First-principles data

Compound; Case; Theory; Remark; Result
α-cristobalite SiO2(101) with 4.9 single silanols per nm²; etch step (*O)3SiCl + HF(g) + H2O(g) → (*O)2SiClF + *OH + H2O(g) (HF breaking the Si-O back bond, with H2O as the proton's relay), 1.63 nm² cell; transition-state theory on rev-vdW-DF2//r2SCAN+rVV10; "r2SCAN+rVV10 missed its lab check on barriers; a higher saddle may lie on the way; a lower path may exist"; "log₁₀ of the surface reaction rate constant k (s⁻¹) from the adsorbed state at 25 °C -15.1; log₁₀ of the surface reaction rate constant k (s⁻¹) from the adsorbed state at 250 °C -3.5; log₁₀ of the surface reaction rate constant k (s⁻¹) from the adsorbed state at 600 °C 2.5"
hydrogen-covered silicon (001)-2×1 surface with a single subsurface germanium atom immediately under the reacting site; reaction SiCl2(g) + H* → SiHCl2* (insertion in a surface bond) at a surface Si atom, 2.36 nm² cell; transition-state theory on r2SCAN+rVV10; not checked against measurements; "log10 k (s⁻¹) for barrier crossing from the adsorbed state, 800 °C 9.7; log10 k (s⁻¹) for barrier crossing from the adsorbed state, 1000 °C 10.1"
otherwise H-covered Si(001)-2×1 with unrebonded SB steps; "reaction SiH2Cl* + H* → SiH2* + HCl(g) (elimination from an adsorbed fragment; the group's Cl leaves with the other site's H) at two neighbouring atoms of a step's edge (Si-SiH2Cl and Si-H), 4.73 nm² cell"; transition-state theory on r2SCAN+rVV10; "not checked against measurements; a lower path may exist; the products lie above the transition state"; "log10 of the rate constant in s⁻¹ at 400 °C -8.7; log10 of the rate constant in s⁻¹ at 600 °C -3.7; log10 of the rate constant in s⁻¹ at 800 °C -0.6; log10 of the rate constant in s⁻¹ at 1000 °C 1.5"